First-principles data

## cubic ordered AlSb₀.₁₂₅As₀.₈₇₅ (F4̄3m), W-for-Al substitution, ordered alloy, 16e Wyckoff site, mixed As3Sb1 coordination shell, average bond length 2.49 Å
DD-RSH-CAM results
emission linewidth at room temperature for hole capture by the 0 charge state: 0.26 eV

## monoclinic ordered Ga₀.₁₂₅Al₀.₈₇₅N (Cm), vanadium-for-Al substitution, ordered alloy, Wyckoff position 4b, coordinated by 4 N at an average distance of 1.89 Å
DD-RSH-CAM results
remark: this method missed its lab check on levels
photoluminescence linewidth at room temperature for recombination of a conduction-band electron with the defect in charge state +1: 0.71 eV

## CuAu-I Ga₀.₅Al₀.₅As, Pd-for-Al substitution, atomically ordered alloy
DD-RSH-CAM results
photoluminescence linewidth at room temperature for recombination of a conduction-band electron with the defect in charge state 0: 0.26 eV

## Al7BN8 (Cm), Au on B's site, an ordered alloy
HSE06 hybrid DFT results
photoluminescence linewidth at room temperature for recombination of a conduction-band electron with the defect in charge state -1: 0.58 eV

## MgZnO2 (Pmc21), Li on Zn's site, an ordered alloy
HSE06 hybrid DFT results
remark: a lower state may be missing; a charge may not be stable; not checked against measurements
photoluminescence linewidth at room temperature for recombination of a conduction-band electron with the defect in charge state 0: 0.67 eV

## cubic ordered Ga₀.₂₅Al₀.₇₅P (P4̄3m), Ru-for-Al substitution, atomically ordered alloy
DD-RSH-CAM results
photoluminescence linewidth at room temperature for recombination of a conduction-band electron with the defect in charge state +1: 0.29 eV

## antimonselite (Sb₂Se₃), Cr interstitial defect
HSE06 hybrid DFT results
remark: a lower state may be missing; this method missed its lab check on levels
photoluminescence linewidth at room temperature for recombination of a conduction-band electron with the defect in charge state +3: 0.34 eV

## cubic ordered In₀.₂₅Al₀.₇₅As (P4̄3m), vanadium-for-Al substitution, atomically ordered alloy
HSE06 hybrid DFT results
remark: this method missed its lab check on levels
emission linewidth at room temperature for hole capture by the -1 charge state: 0.23 eV

## MgZn7Se8 (F-43m), Bi on Zn's site, an ordered alloy, on the 4b site with 4 Se neighbours at a mean 2.47 Å
DD-RSH-CAM results
remark: a lower state may be missing
emission linewidth at room temperature for hole capture by the 0 charge state: 0.44 eV

## monoclinic ordered Sc₀.₁₂₅Al₀.₈₇₅N (Cm), Mn-for-Sc substitution, atomically ordered alloy
DD-RSH-CAM results
remark: this method missed its lab check on levels
photoluminescence linewidth at room temperature for recombination of a conduction-band electron with the defect in charge state 0: 0.69 eV

## luzonite Ga₀.₇₅Al₀.₂₅As, vanadium-for-Al substitution, atomically ordered alloy
HSE06 hybrid DFT results
remark: this method missed its lab check on levels
emission linewidth at room temperature for hole capture by the -1 charge state: 0.23 eV

## tetragonal ordered Mg₀.₅Zn₀.₅Se (P4̄m2), Sb-for-Mg substitution, atomically ordered alloy
DD-RSH-CAM results
emission linewidth at room temperature for hole capture by the 0 charge state: 0.48 eV